DFT results

| compound | space group | system | functional | remark | result |
|---|---|---|---|---|---|
| amorphous InGaZnO4 (a-InGaZnO4) | - | O atom (bonded to 2 Ga and 1 Zn; 2.71 Å from the defect) at interstitial H (charge +1; as a hydroxyl; nearest metals Zn at 2.3 Å, Zn at 2.6 Å, Zn at 2.6 Å, Zn at 2.7 Å and Ga at 2.8 Å) | HSE06 on r2SCAN geometries | such values missed their lab check; a learned potential made the glass | C_Q (e²qQ/h) of ¹⁷O 5.43 MHz |
| α-quartz SiO2 | P3221 | Al on Si's site next to C on Si's site, charge -1, C1 symmetry | DFT-r2SCAN | - | length of the shortest C–O bond at the defect center 1.323 angstrom; total spin moment m_spin 0 Bohr magnetons |
| RuAl | No. 221 | (3 2 -1) surface plane, unreconstructed (110) vicinal | RPBE on rescaled PBEsol geometries | not checked against measurements | surface energy γ 2.29 J/m2 |
| surface-hydroxylated (0001) α-Al2O3 (areal density of bridging OH = 15.3 nm⁻²) | - | Hf atom (bonded to 4 Cl, and to 3 O of the surface) of intact adsorbed HfCl4, adsorbate coverage of 0.73 per nm² | r2SCAN ΔSCF on r2SCAN+rVV10 geometries | its lab check passed, but had no case like this; its calibration, in a metal, may not carry over; less sure for a transition metal in a compound | Hf 4f7/2 XPS binding energy referred to the vacuum level of the surface before adsorption and calibrated to a single measured peak 21.34 eV |